Compound, Symmetry, Case, Method, Remark, Result
sphalerite zinc telluride, -, "substitutional Si on the Te site, chemical potentials referenced to the elemental phases", r²SCAN+rVV10 with HSE06 band edges, not checked against measurements, "defect formation energy at mid-gap 2.86 eV; energetically most favorable charge state, Fermi level halfway between VBM and CBM -2 e"
the second transition state in the aqueous cleavage of the Ta-O bond of TaO(OH)2-OTaO(OH)2 (a cluster model of Ta2O5) by HO2⁻ (keeping its O-O bond), -, "3 further explicit waters, etchant at 1 mol/L, a path on which the metal first binds the new group; at this point: H transfer", ωB97M-V/SMD//B3LYP-D4, -, Wiberg bond index (WBI) for the Ta-O bond to the departing group 0.40; intrinsic atomic orbital (IAO) charge on the Ta center 1.89 e; leaving-oxygen IAO charge -0.82 e
Ag at the coincidence interface of Cu(111) with Si-terminated 3C-SiC(111), -, "one solute atom per 0.72 nm², matched at 13:9 surface cells, rotated by 13.9°, SiC strained by -1.4% and -1.4%", RPBE, "the same calculation in r2SCAN missed its lab check; an idealized interface, with no sites tried inside the SiC; the conductor would break within itself first", "Rice-Wang strengthening energy per solute atom (positive = strengthening, negative = embrittling), solute remaining on the Cu surface -0.38 eV"
organosilicate glass (SiCOH) with one methyl group to three Si (modelled as Si30C10O55H30), -, "one NO molecule, at one cell's bottleneck, centred 1.8 Å from the nearest atom of the undisturbed glass, closest contact O to H 2.44 Å, at the transition state", r²SCAN+rVV10, "the glass is a bond-switching model; the search can miss sites where the gas takes an electron or reacts; the top is approximate, as no saddle converged", "largest harmonic wavenumber of the guest species with the host immobilized 1990 1/cm; harmonic vibrational frequency of the guest's 2nd highest mode with the glass atoms frozen 130 1/cm; guest harm. vib. freq. (3rd highest, glass fixed) 120 1/cm; 4th highest harmonic normal-mode frequency of the gas species with the glass network fixed 70 1/cm; 5th highest harmonic normal-mode frequency of the gas species with the glass network fixed 60 1/cm"
an O vacancy near the interface of amorphous SiO2 on amorphous InGaZnO4, -, 1.2 Å into the amorphous InGaZnO4 from interface 2, TASK, one site in one model; a metastable level in HSE06; the glass itself may hold the carrier; an unsure charge correction; the same calculation in HSE06 missed its lab check, (0/-1) charge transition level above the a-InGaZnO4 VBM 2.33 eV; (-1/-2) charge transition level above the a-InGaZnO4 VBM 1.77 eV
amorphous organosilicate dielectric (SiCOH) averaging 0.67 methyl groups per silicon atom (simulated as Si27C18O45H54), -, "reaction Si-CH3 + CH3OH → Si-OCH3 + CH4 of one molecule with one Si-CH3 bond, single typical site: bond length 1.83 Å, Si under attack with 3 O and 1 C neighbors, departing C with 3 H and 1 Si neighbors and angles to the bond of 108°, 111° and 113°", PBE0-D3(BJ) on r²SCAN+rVV10 geometries, "barely checked against measurements; the glass is a bond-switching model; probably about 0.2 eV too low, to judge by coupled cluster on molecules", transition-state energy relative to the gas-phase molecule and pristine glass 1.90 eV; activation energy relative to the molecule's lowest-energy state next to the bond 1.88 eV
"Nb-substituted InGaZnO4 (R3m, 11.1% of the In sublattice, 1.4×10²¹ cm⁻³)", -, "Ga and Zn ordered into separate layers, periodic C_1h impurity centers in the neutral charge state, lattice vectors from r2SCAN before doping, SOC off", DFT-r2SCAN, "not checked against measurements; another form is close in energy, and other methods may prefer it", net magnetic moment per dopant 1 μB; on-site magnetic moment of niobium 0.77 μB; magnetic moment on the atoms neighboring Nb -0.01 μB
amorphous SiO2 with 4.1×10¹⁴ OH/cm², -, "tetraisopropoxohafnium adsorbed on a full inhibitor layer of bis(dimethylamino)dimethylsilane (bound by SiMe2(NMe2)2 + H* → SiC4H12N* + C2H7N; 2.1 per nm²), less one molecule per cell,, 1.45 nm² supercell", transition-state theory on r²SCAN+rVV10, not checked against measurements; crowded by its periodic images; one patch of a glass that a learned potential made; the reference layer relaxed to a lower form; the slab has a lower form; with estimated vibrations, "Arrhenius E_a for molecular desorption at 250 °C 1.02 eV; log₁₀ of the Arrhenius prefactor for desorption of the intact molecule, in s⁻¹, at 250 °C 19.9; log10 of the rate constant for non-dissociative desorption in s⁻¹ at 150 °C 7.7; log10 of the rate constant for non-dissociative desorption in s⁻¹ at 250 °C 10.1; log10 of the rate constant for non-dissociative desorption in s⁻¹ at 350 °C 11.6"
"amorphous WO3 surface bearing 4.1 OH groups per square nanometer, a model of the native oxide on W metal", -, "reaction Ru(C6H6)(chd) → Ru(C6H6)* + chd (Ru(C6H6)(chd) = (benzene)(1,3-cyclohexadiene)ruthenium), 1.46 nm² slab cell, gas phase at 10 Pa", transition-state theory on optB88-vdW//r²SCAN+rVV10, "r2SCAN+rVV10 missed its lab check on sticking probabilities; a lower path may exist; from a constrained structure, not a true saddle; its electronic state is in doubt; may be too low, as electrons probably enter the slab's coarsely sampled conduction band; one patch of a glass that a learned potential made; with estimated vibrations", "log₁₀ of the net reaction rate per surface site (s⁻¹) at 150 °C, side reactions ignored -6.8; log₁₀ of the net reaction rate per surface site (s⁻¹) at 250 °C, side reactions ignored -5.8; log₁₀ of the net reaction rate per surface site (s⁻¹) at 350 °C, side reactions ignored -5.1; log₁₀ of the net reaction rate per surface site (s⁻¹) at 450 °C, side reactions ignored -4.5"
cubic rocksalt (B1) AlN with 8.33% chromium substitution on the cation sublattice, -, "0 GPa, Al44Cr4N48 quasirandom supercell, single configuration", DFT (LDA), the same calculation in r2SCAN+rVV10 missed its lab check; an electronic state is unsure, total energy relative to the wurtzite structure 54.8 meV per formula unit
cubic carbon, "Fd-3m, cubic", "Ge-vacancy complex, total spin moment of 2 μB in the 0 charge state and 1 μB in the -1 charge state", DD-r²SCAN, such values missed their lab check, emission FWHM at 0 K for electron capture in charge state 0 0.19 eV; emission FWHM at 0 K for hole capture in charge state -1 0.19 eV
"substrate-free ZrO2 film with a thickness of 6 cation layers, cut parallel to the (001) plane of the polar Pca21 crystal", -, "c-axis polarization, per 27 Å² cell: 1 extra F⁻ on the positive side, 1 extra H⁺ on the negative side", r²SCAN+rVV10, not checked against measurements, "cation interlayer relaxation Δd_1,2 vs. bulk (counted from the P+ surface) -5.4 %; cation interlayer relaxation Δd_2,3 vs. bulk (counted from the P+ surface) -0.9 %; cation interlayer relaxation Δd_3,4 vs. bulk (counted from the P+ surface) -0.6 %; cation interlayer relaxation Δd_4,5 vs. bulk (counted from the P+ surface) 0.4 %; cation interlayer relaxation Δd_5,6 vs. bulk (counted from the P+ surface) -1.3 %"